DFT results

According to r2SCAN+rVV10, the reaction O-Hf(C5H5)(NMe2)2* + H2O → O-Hf(C5H5)(NMe2)(OH)* + HNMe2 (co-reactant's ligand exchange; following O-H* + HfCp(NMe2)3 → O-Hf(C5H5)(NMe2)2* + HNMe2; the grafted Hf is bonded to one O and one OH of the surface) on amorphous HfO2 with 6.7 OH per nm² (1.19 nm² cell) (remark: one patch of a glass that a learned potential made) has a transition-state interatomic distance of the H–N bond made in the reaction of 2.14 Å, a transition-state interatomic distance of the Hf–O bond made in the reaction of 2.95 Å, a TS bond length of the O–H bond that is cleaved of 0.97 Å, a TS bond length of the shorter of the two Hf–N bonds that are cleaved of 2.15 Å, a TS bond length of the longer of the two Hf–N bonds that are cleaved of 3.66 Å and a lower limit of the transition-state imaginary frequency of 87 cm⁻¹.